* a-InZnO (In:Zn = 1:5), Zn atom (bonded to 4 O; 3.78 Å from the defect) at interstitial H (charge -1; as a hydroxyl; nearest metals Zn at 2.3 Å, Zn at 2.5 Å, Zn at 2.5 Å, Zn at 2.5 Å and In at 2.8 Å): r²SCAN (remark: not checked against measurements; a learned potential made the glass; it may ionize in a larger cell; metals trap two of the electrons, and in HSE06 such forms are almost never as stable as charge +1; includes a lasting rearrangement of the glass; without the cell's charged background, about 0.2 eV higher per unit of positive charge; with the core hole its sign may differ) initial-state Zn 1s core-level binding energy shift relative to the Zn average in the defect-free film -0.07 eV, Zn 1s binding energy shift in the initial-state approximation, relative to the same atom without the defect 0.24 eV
* a-InGaZnO (In:Ga:Zn = 3:1:2), Zn atom (bonded to 4 O; 3.55 Å from the defect) at an O vacancy holding two H (charge 0; as two H on metals; the missing O was bonded to 4 In; nearest metals In at 2.1 Å, In at 2.2 Å, In at 2.5 Å, In at 2.5 Å and Ga at 3.6 Å): r²SCAN (remark: not checked against measurements; a learned potential made the glass; with the core hole its sign may differ) initial-state Zn 1s core-level binding energy shift relative to the Zn average in the defect-free film -0.31 eV, Zn 1s binding energy shift in the initial-state approximation, relative to the same atom without the defect 0.06 eV